DFT results

Within PET-OMAD-S+D3(BJ) (machine-learned potential), InScBN3 in Cm is found to have a lowest Γ-point phonon frequency excluding acoustic modes (imaginary reported as negative) of -357.4 1/cm.

Within bond-order (force field), zinc-blende GaAs in F-43m (-4.5% uniaxial strain along [111]) is found to have a lowest Γ-point phonon frequency excluding acoustic modes (imaginary reported as negative) of 311.7 1/cm.

Within MEAM (force field), cubic MgLi2 in Fd-3m is found to have a lowest Γ-point phonon frequency excluding acoustic modes (imaginary reported as negative) of -35.07 1/cm.

Within GFN1-xTB (tight binding), tetragonal Ge2Si in I-4m2 (+2% biaxial strain in the (001) plane) is found to have a lowest Γ-point phonon frequency excluding acoustic modes (imaginary reported as negative) of 71.95 1/cm.

hcp metallic silver was studied in r2SCAN, where its lowest Γ-point phonon frequency excluding acoustic modes (imaginary reported as negative) equals 64.57 1/cm.

Within PBE+D3(BJ), BiLaO3 in Pmm2 is found to have a lowest Γ-point phonon frequency excluding acoustic modes (imaginary reported as negative) of -132.4 1/cm.

SiO2 in P6422 was studied in PBEsol, where its lowest Γ-point phonon frequency excluding acoustic modes (imaginary reported as negative) equals -66.78 1/cm.

cubic antiperovskite Ca3SnO (+2.25% uniaxial strain along [001]) was studied in CHGNet 0.3.0+D3(BJ) (machine-learned potential), where its lowest Γ-point phonon frequency excluding acoustic modes (imaginary reported as negative) equals -51.31 1/cm.